Computed values

Crystal & Symmetry & Case & Functional & Remark & Result \\
\hline
(010) HfNZr surface & Cmmm & film thickness 11.5 Å & PBE & - & density of electronic states g(E) within roughly 0.2 eV on either side of the Fermi level 0.703 states/eV per atom \\
(110) CoCu3Ni2 surface & Pmmm & film thickness 8.2 Å & PBE & - & density of electronic states g(E) within roughly 0.2 eV on either side of the Fermi level 0.931 states/eV per atom; spin polarization P close to the Fermi level -59.76 %; max. atomic spin moment m_s 1.888 μ_B \\
GePt2Si & P2_1/m & - & LDA & - & density of electronic states g(E) within roughly 0.2 eV on either side of the Fermi level 0.250 states/eV per atom \\
NbSe2 & P63/mmc & sheet, 1 layer & LDA & - & density of electronic states g(E) within roughly 0.2 eV on either side of the Fermi level 0.904 states/eV per atom \\
AgCdLi2 & - & film, in (100) orientation,, approx. thickness: 11 Å, orientation: {110} (parent cubic basis), substitution: Mg for outermost Ag & PBE & doubtful & density of electronic states g(E) within roughly 0.2 eV on either side of the Fermi level 0.428 states/eV per atom \\
(010) CSi7 surface & Cm & film thickness 9.1 Å & r2SCAN & - & density of electronic states g(E) within roughly 0.2 eV on either side of the Fermi level 0.226 states/eV per atom \\
(110) O2Rh surface & P4_2/mnm & film thickness 6.3 Å & r2SCAN & - & density of electronic states g(E) within roughly 0.2 eV on either side of the Fermi level 0.729 states/eV per atom \\
(11-20) CuFeOSe surface & P3m1 & film thickness 7.0 Å & r2SCAN & not the ground state; doubtful & density of electronic states g(E) within roughly 0.2 eV on either side of the Fermi level 0.242 states/eV per atom; spin polarization P close to the Fermi level 53.10 % \\